We ran HSE06 hybrid DFT on neodymium oxide (Nd$_{16}$O$_{25}$) (#146) (remark: 4f levels left out) and found that its calculated E$_g$ is 0.55 eV. When Bi$_{16}$Ge$_2$Si$_{10}$O$_{47}$(O$_2$) (#1) is calculated with HSE06 hybrid DFT, the calculated E$_g$ is 4.98 eV. When manganese palladium boride (Mn$_2$Pd$_6$B) (#225) is calculated with r2SCAN meta-GGA, the calculated E$_g$ is 0.00 eV. We ran HSE06 with spin-orbit coupling on Rb2CuSb (Cmcm) and found that its calculated E$_g$ is 1.73 eV. When the Au-Zn compound Au$_2$Zn (#164) is calculated with r2SCAN meta-GGA, the calculated E$_g$ is 0.00 eV. We ran r2SCAN meta-GGA on lithium zinc fluoride (LiZn$_2$F$_5$) (#63) and found that its calculated E$_g$ is 4.80 eV. We ran HSE06 hybrid DFT on gold gallium telluride (AuGaTe$_2$) (#115) and found that its calculated E$_g$ is 0.00 eV. We ran r2SCAN meta-GGA on the Hf-Re-Os compound Hf$_5$Re$_{12}$Os$_{12}$ (#217) and found that its calculated E$_g$ is 0.00 eV.